{"formula": "HfTi2In3", "sg": "P-3m1", "xc": "r2SCAN", "density of states within about 0.2 eV of the Fermi energy [states/eV per atom]": 0.786}
{"formula": "Cu2RuNb", "sg": "P4/mmm", "case": "on the lattice of NbRuIr2", "xc": "LDA", "density of states within about 0.2 eV of the Fermi energy [states/eV per atom]": 0.702, "mean Fermi velocity ⟨v_F⟩ [10⁵ m/s]": 3.479}
{"formula": "MnFe2Ru", "sg": "I4/mmm", "xc": "optPBE-vdW", "density of states within about 0.2 eV of the Fermi energy [states/eV per atom]": 1.637, "mean Fermi velocity ⟨v_F⟩ [10⁵ m/s]": 3.199, "G_VRH [GPa]": 142.0, "modulus of elasticity (Hill average) [GPa]": 364.4, "c11 [GPa]": 391.1, "c12 [GPa]": 231.1}
{"formula": "IrCu3Al2", "sg": "Cmmm", "xc": "PBEsol", "density of states within about 0.2 eV of the Fermi energy [states/eV per atom]": 0.443, "G_VRH [GPa]": 63.81, "modulus of elasticity (Hill average) [GPa]": 169.8, "Voigt-Reuss-Hill Poisson ratio ν_VRH": 0.331, "polycrystalline longitudinal sound velocity [km s⁻¹]": 5.166, "shear sound speed (polycrystalline) [km s⁻¹]": 2.598}
{"formula": "TiPdGe", "sg": "P63/mmc", "xc": "LDA", "remark": "doubtful", "density of states within about 0.2 eV of the Fermi energy [states/eV per atom]": 0.790}
{"formula": "AlYSi", "sg": "P-6m2", "xc": "HSE06", "density of states within about 0.2 eV of the Fermi energy [states/eV per atom]": 0.143}
{"formula": "MgScCu4", "sg": "F-43m", "xc": "LDA", "density of states within about 0.2 eV of the Fermi energy [states/eV per atom]": 0.519}
{"formula": "AgCuYCa", "sg": "F-43m", "case": "on the lattice of CaYAuAg", "xc": "LDA", "density of states within about 0.2 eV of the Fermi energy [states/eV per atom]": 0.717, "mean Fermi velocity ⟨v_F⟩ [10⁵ m/s]": 5.232}
{"formula": "MoRbF6", "sg": "R-3", "xc": "PBEsol", "density of states within about 0.2 eV of the Fermi energy [states/eV per atom]": 1.002, "spin polarization near the Fermi level [%]": 100, "G_VRH [GPa]": 5.75, "modulus of elasticity (Hill average) [GPa]": 14.61, "c11 [GPa]": 20.96, "c12 [GPa]": 6.79}
{"formula": "Sc3MgO", "sg": "Pm-3m", "case": "on the lattice of Sc3ZnO", "xc": "r2SCAN", "density of states within about 0.2 eV of the Fermi energy [states/eV per atom]": 0.454, "Drude plasma energy ħω_p averaged over directions [eV]": 3.058, "directionally averaged resistivity–mean free path product [10⁻¹⁶ Ω m²]": 19.18}
{"formula": "SnTi3", "sg": "Pm-3m", "case": "+0.8% biaxial strain in the (001) plane", "xc": "r2SCAN+SOC", "density of states within about 0.2 eV of the Fermi energy [states/eV per atom]": 1.265, "mean Fermi velocity ⟨v_F⟩ [10⁵ m/s]": 2.094, "energy relative to the unstrained structure [meV/atom]": 0.564, "mean in-plane stress σ_∥ (positive = tensile) [GPa]": 0.581}
{"formula": "NiAs-type scandium monotelluride", "sg": "P6_3/mmc", "case": "-1% biaxial strain in the (11-20) plane", "xc": "PBEsol", "density of states within about 0.2 eV of the Fermi energy [states/eV per atom]": 0.783, "energy relative to the unstrained structure [meV/atom]": 1.840, "mean in-plane stress σ_∥ (positive = tensile) [GPa]": -1.234}
{"formula": "D0a Ni3Nb", "case": "-1% uniaxial strain along [010]", "xc": "r2SCAN+rVV10", "density of states within about 0.2 eV of the Fermi energy [states/eV per atom]": 0.611, "energy relative to the unstrained structure [meV/atom]": 1.186, "uniaxial stress σ (positive in tension) [GPa]": -3.264}
{"formula": "SnPd5", "sg": "C2/m", "xc": "HSE12s", "density of states within about 0.2 eV of the Fermi energy [states/eV per atom]": 0.355}
{"formula": "CuNi2Ta", "sg": "Pmmm", "xc": "HSE06", "density of states within about 0.2 eV of the Fermi energy [states/eV per atom]": 0.540, "mean Fermi velocity ⟨v_F⟩ [10⁵ m/s]": 4.781, "G_VRH [GPa]": 52.26, "modulus of elasticity (Hill average) [GPa]": 144.0, "Voigt-Reuss-Hill Poisson ratio ν_VRH": 0.377, "polycrystalline longitudinal sound velocity [km s⁻¹]": 4.717}
{"formula": "Sc3Sb2S", "sg": "P-3m1", "xc": "r2SCAN+SOC", "density of states within about 0.2 eV of the Fermi energy [states/eV per atom]": 0.333}
{"formula": "Al3CuNiCo", "sg": "P3m1", "case": "-1.6% biaxial strain in the (11-20) plane", "xc": "MS-PBEl", "density of states within about 0.2 eV of the Fermi energy [states/eV per atom]": 0.410}
{"formula": "AlAu5Hf", "sg": "P4/mmm", "xc": "M11-L", "density of states within about 0.2 eV of the Fermi energy [states/eV per atom]": 0.630}
{"formula": "TlAuBa2O4", "sg": "P4/mmm", "case": "on the lattice of Ba2AuInO4", "xc": "PBEsol", "density of states within about 0.2 eV of the Fermi energy [states/eV per atom]": 0.037}
{"formula": "tantalum(IV) sulfide", "sg": "R-3m", "case": "-2.4% uniaxial strain along [1-100], other dimensions held", "xc": "HSE06+D3(BJ)", "density of states within about 0.2 eV of the Fermi energy [states/eV per atom]": 0.370, "mean Fermi velocity ⟨v_F⟩ [10⁵ m/s]": 6.943, "energy relative to the unstrained structure [meV/atom]": 7.195, "uniaxial stress σ (positive in tension) [GPa]": -5.260}
{"formula": "TiRuPtAl", "sg": "P4mm", "xc": "r2SCAN", "density of states within about 0.2 eV of the Fermi energy [states/eV per atom]": 0.421, "mean Fermi velocity ⟨v_F⟩ [10⁵ m/s]": 3.481, "G_VRH [GPa]": 91.24, "modulus of elasticity (Hill average) [GPa]": 240.2, "c11 [GPa]": 300.9, "c12 [GPa]": 199.1}
{"formula": "AgRh2Y3", "sg": "P4/mmm", "case": "-1.5% biaxial strain in the (001) plane", "xc": "PBEsol", "remark": "doubtful", "density of states within about 0.2 eV of the Fermi energy [states/eV per atom]": 0.740, "energy relative to the unstrained structure [meV/atom]": 4.385}
{"formula": "NbMo3CN", "sg": "Imm2", "xc": "MS-B86bl", "density of states within about 0.2 eV of the Fermi energy [states/eV per atom]": 0.399}
{"formula": "V2CoS6", "sg": "C2/m", "xc": "rVV10+SOC", "density of states within about 0.2 eV of the Fermi energy [states/eV per atom]": 0.449, "maximum site-projected spin moment [μB]": 0.511, "maximum on-site orbital magnetic moment (absolute value) [μB]": 0.009}
{"formula": "Sn2Ru", "sg": "I4/mcm", "case": "-2% biaxial strain in the (110) plane", "xc": "BEEF-vdW", "density of states within about 0.2 eV of the Fermi energy [states/eV per atom]": 0.742, "energy relative to the unstrained structure [meV/atom]": 11.97, "mean in-plane stress σ_∥ (positive = tensile) [GPa]": -4.782}
{"formula": "CuRh2Mg3", "sg": "P4/mmm", "xc": "HSE06", "density of states within about 0.2 eV of the Fermi energy [states/eV per atom]": 0.263}
{"formula": "AlCu2Ni", "sg": "I4/mmm", "xc": "LDA", "density of states within about 0.2 eV of the Fermi energy [states/eV per atom]": 0.402, "mean Fermi velocity ⟨v_F⟩ [10⁵ m/s]": 7.243}
{"formula": "Ga2Zn2LuSr", "sg": "P-3m1", "xc": "HSE06", "density of states within about 0.2 eV of the Fermi energy [states/eV per atom]": 0.330}
{"formula": "Ni2Ge", "sg": "P63/mmc", "case": "+0.5% biaxial strain in the (11-20) plane", "xc": "vdW-DF3-opt1", "density of states within about 0.2 eV of the Fermi energy [states/eV per atom]": 0.612}
{"formula": "Zn3Ir2", "sg": "R-3m", "xc": "HSE06", "density of states within about 0.2 eV of the Fermi energy [states/eV per atom]": 0.682}
{"formula": "fluorite-type purple gold", "case": "-1.5% biaxial strain in the (111) plane", "xc": "optB86b-vdW", "density of states within about 0.2 eV of the Fermi energy [states/eV per atom]": 0.302, "mean Fermi velocity ⟨v_F⟩ [10⁵ m/s]": 10.65, "energy relative to the unstrained structure [meV/atom]": 4.012, "mean in-plane stress σ_∥ (positive = tensile) [GPa]": -2.506}
{"formula": "IrNiRu2Sr2As4", "sg": "C222", "xc": "vdW-DF3-opt2", "density of states within about 0.2 eV of the Fermi energy [states/eV per atom]": 0.599}